Simulation summary

ωB97X-D3(BJ) run on the gas-phase ligand exchange BCl3 + Al(C2H5)3 → BCl2CH2CH3 + Al(C2H5)2Cl finished: entropy of reaction at 298 K and 1 bar = 12.2 J/(mol K), zero-point energy correction to the reaction enthalpy = 5.1 kJ mol⁻¹
ωB97X-D3(BJ) run on vapor-phase conversion of MoCl4 to Mo(CH3N(CH3)NH)Cl3 by protonolysis with (CH3)2NNH2 (byproduct HCl) finished: entropy of reaction at 298 K and 1 bar = -21.8 J/(mol K), zero-point energy correction to the reaction enthalpy = -11.4 kJ mol⁻¹